DFT results

| Formula | Case | Functional | Remark | Quadrupole coupling C_Q of ⁶⁷Zn [MHz] |
|---|---|---|---|---|
| low-density non-crystalline InGaZnO<sub>4</sub> (mass density 5.24 g/cm³) | Zn atom (bonded to 4 O; 2.80 Å from the defect) at interstitial H (charge +1; as a hydroxyl; nearest metals Ga at 2.4 Å, Ga at 2.5 Å, Ga at 2.5 Å, Ga at 2.6 Å and Zn at 2.8 Å) | LAK on r²SCAN geometries | such values missed their lab check; a learned potential made the glass | 50.1 |